Computed values

rev-vdW-DF2 predicts that cyclic C(C)CHCHCHCH adsorbed on the Rh(111) surface (remark: this method missed its lab check) has a formation energy (against CH4(g) and H2(g)) of 5.64 eV.
HSE06 hybrid DFT predicts that a defect pair of an interstitial hydrogen atom and an interstitial hydrogen atom in zinc-blende ZnS (most stable geometry for each charge state) (remark: the pair may not be bound; not checked against measurements) has a transition level above valence band (+2/0) of 0.78 eV, a pressure coefficient of the transition level's height above the valence band (+2/0) of -72 meV/GPa and a pressure coefficient of the transition level's depth below the conduction band (+2/0) of 135 meV/GPa.
r²SCAN+rVV10 on rev-vdW-DF2 geometries predicts that an ordered monolayer of the thiol C10H5F17S (R-SH → RS* + H*, R = 1H,1H,2H,2H-perfluorodecyl, H* on a surface anion) on HfO2(001) (monoclinic, clean surface) (packing density 3.79 molecules/nm², 1 per supercell) (remark: this kind of calculation missed its lab check; such changes were mostly too negative) has a change in work function on coating (the step in the vacuum level, with no band bending) of 0.42 eV.
DFT (PBEsol) gives orthorhombic Mg2Hg (Pnma, #62) (r2SCAN-optimized geometry with lattice parameters b < a < c) a ballistic conductance per area (across the (001) plane) of 0.622 ×10¹⁵ S/m², a ballistic conductance per area (across the (100) plane) of 0.613 ×10¹⁵ S/m², a ballistic conductance per area (across the (010) plane) of 0.592 ×10¹⁵ S/m², a ballistic conductance per area (across the (110) plane) of 0.637 ×10¹⁵ S/m², a ballistic conductance per area (across the (101) plane) of 0.610 ×10¹⁵ S/m² and a ballistic conductance per area (across the (011) plane) of 0.617 ×10¹⁵ S/m².
PBEsol ΔSCF on r²SCAN+rVV10 geometries gives a surface W atom (bonded to 2 H and 10 W, and to 2 B of the adsorbate; 0.1 Å above the adsorbate-free surface's top heavy atom) beside reacted B2H6 (split into BH3 (on W), BH2 (on W) and H (on W)) on adsorbate-free W(110) (areal coverage of 0.88 per square nanometer) (remark: its lab check passed, but had no case like this; other products may be lower) a core-level W 4f7/2 binding energy (from the Fermi level, calibrated to one measured line) of 31.41 eV and a core-level W 4f7/2 binding-energy shift (relative to the substrate's own line) of 0.02 eV.
RPBE//rev-vdW-DF2 predicts that the reaction CHCCHO* → HCO* + CHC* on Co(0001) (remark: not checked against measurements) has a reaction energy (each species adsorbed separately) of 0.37 eV.
DFT (PBEsol) gives a defect pair of the carbon vacancy and a substitutional oxygen impurity at the carbon site in B1 TiC (at the global minimum of its migration energy profile) (remark: a rival form or path lies close; not checked against measurements) a relaxation volume of 0.0 Å³.
r2SCAN meta-GGA gives lattice diffusion of Si in fcc Cu (remark: this method missed its lab check) an energy of the substitutional Si above the most stable state of Si there of 0.00 eV and an energy of the pair of substitutional Si and a vacancy on Cu sites above the most stable state of Si there of 1.04 eV.
RPBE//r²SCAN+rVV10 gives the reaction Li* + F* + pyridine(g) → Li vacancy + LiF(py)(g) (py = pyridine) at a top Li atom (originally bonded to 5 F) on LiF surface with (100) orientation (1.18 nm^2 surface supercell) (remark: not checked against measurements) an overall reaction energy per atom removed of 2.43 eV.
rev-vdW-DF2 gives CCHCHC(ads) on TiSi2(021) (C49 structure, Si termination, a < c < b) a shortest bond from adsorbate C to surface Si of 1.87 Å, a shortest bond from adsorbate C to surface Ti of 2.26 Å, a longest C-C bond length within the adsorbate of 1.50 Å and a C-H bond length within the adsorbate of 1.09 Å.
r2SCAN meta-GGA gives a Ga atom (with a share of the trapped electrons; neighbours O at 1.86, 1.87 and 2.00 Å; nearest metal In at 2.77 Å; 1.63 Å from the defect) at an O vacancy (charge 0; the missing O was bonded to 1 In and 1 Ga; nearest metals In at 1.6 Å, Ga at 1.6 Å, In at 3.2 Å, Zn at 3.6 Å and Ga at 3.8 Å) in a-InGaZnO4 at a low density of 4.75 g/cm³ (remark: a learned potential made the glass) a gain of s electrons in the atom's sphere (relative to the same atom without the defect) of 0.07.
transition-state theory on optB88-vdW//r²SCAN+rVV10 gives Mo(CO)6 adsorbed on clean platinum (111) surface (in-plane cell area 1.07 nm², pressure of the gas 10 Pa) (remark: not checked against measurements; a lower, reacted state exists; its electronic state is in doubt) a log10 of the equilibrium fractional coverage by the intact molecule, ignoring reactions (250 °C) of 0.0.
HSE06 hybrid DFT gives wurtzite Al0.83Sc0.17N containing 2.08 at.% indium relative to total cations (zero pressure, one Al39Sc8InN48 SQS) (remark: the same calculation in r2SCAN+rVV10 missed its lab check) an optical permittivity perpendicular to c of 4.49 and an optical permittivity along c of 4.68.
rev-vdW-DF2 gives atomic Cl adsorbate/Ni(111) system a zero-point energy change on adsorption of 0.03 eV, a net Bader charge on the adsorbate of -0.45 e, a work function change on adsorption (one adsorbate per 0.85 nm²) of -0.05 eV and a highest harmonic wavenumber of the adsorbate of 235 cm-1.
r²SCAN with HSE06 band edges predicts that interstitial Ru in alpha-AlF3 (R-3c) (with the pure elements as reservoirs) (remark: a lower state may be missing; not checked against measurements) has a formation energy with Fermi level in mid gap of 6.29 eV and a most stable charge with Fermi level in mid gap of 1 e.
r²SCAN on r²SCAN+rVV10 geometries predicts that a surface Ru atom (bonded to 9 Ru, and to O of the adsorbate; level with the adsorbate-free surface's top heavy atom) beside intact adsorbed tBuCOOH on adsorbate-free Ru(0001) (areal coverage of 0.99 per square nanometer) has a Bader charge of Ru (ground state) of 0.14 e and a Bader charge of Ru (with the core hole, counting its charge) of -0.14 e.
binary-encounter-Bethe (BEB) theory on Hartree-Fock orbitals with an ωB97M-V threshold predicts that gaseous Mo(allyl)(CO) (name: (allyl)(carbonyl)molybdenum) (remark: not checked against measurements; Hartree-Fock's electronic state may differ from DFT's; a ground state's spin is unsure) has a peak total electron-impact ionization cross section of 16.4 Å² and an electron energy at the peak of the ionization cross section of 74 eV.
r²SCAN+rVV10 gives the reaction O-H* + BCl3 → O-BCl2* + HCl (first ligand exchange) on hydroxylated α-Al2O3(0001), with 15.3 bridging OH per nm² (1.37 nm² cell) a zero-point correction to the activation barrier (from the adsorbed state) of -0.11 eV, a zero-point correction to the transition-state energy (relative to the separated reactants) of -0.10 eV and a zero-point correction to the adsorption energy before reaction of 0.01 eV.
r2SCAN meta-GGA gives the O atom (of those within 4 Å) whose 1s level changes most at interstitial H (charge -1) in amorphous gallium-zinc oxide (1:1 Ga:Zn) (remark: such values missed their lab check; a learned potential made the glass; some sites include a lasting rearrangement of the glass; most sites probably have a lower form) a size of the quadrupole coupling C_Q of ¹⁷O (mean over 8 sites) of 4.05 MHz, a size of the quadrupole coupling C_Q of ¹⁷O (lowest of 8 sites) of 2.00 MHz, a size of the quadrupole coupling C_Q of ¹⁷O (highest of 8 sites) of 5.35 MHz and a scatter (1σ) of the size of the quadrupole coupling C_Q of ¹⁷O (over 8 sites) of 1.00 MHz.
DD-r²SCAN gives interstitial N in wurtzite GaN (P63mc) (net spin 1 μB at charge 0 and 0 μB at charge -1) a transition level above valence band (0/-1) of 2.87 eV and a transition level below conduction band (0/-1) of 0.83 eV.
r²SCAN-D4//ωB97X-D3(BJ) gives the gas-phase dissociative electron attachment e⁻ + Rh(NMe2) → Rh + NMe2⁻ (remark: not checked against measurements; a ground state's spin is unsure; an atom's spin-orbit lowering may be too small) a thermochemical threshold energy at 0 K of 1.84 eV.
DFT (PBEsol) gives AlN (wurtzite), Sr content 8.33% and Zr content 8.33% of cation sites (zero pressure, one Al40Sr4Zr4N48 SQS) (remark: the same calculation in r2SCAN+rVV10 missed its lab check) an optical permittivity perpendicular to c of 5.23 and an optical permittivity along c of 5.48.
DD-RSH-CAM gives a substitutional ruthenium impurity at the yttrium site in monoclinic YAl3N4 (Cm, #8) (ordered phase of the alloy) (remark: a charge may not be stable) a lowest stable charge of -2 e.
LDA on r²SCAN+rVV10 geometries gives (0001)-oriented wurtzite Al0.75Sc0.25N between shorted (111)-oriented nickel electrodes (sharp-interface monodomain model, 8 cation planes, ordered supercell with zigzag minority-cation chains, Ni (fcc, Fm-3m) strained to the film's in-plane cell) (remark: the same calculation in r2SCAN+rVV10 missed its lab check; includes any change in the interface's bonding) a change in the electron barrier on polarization switching (pointing away from the electrode minus toward it) of -0.26 eV.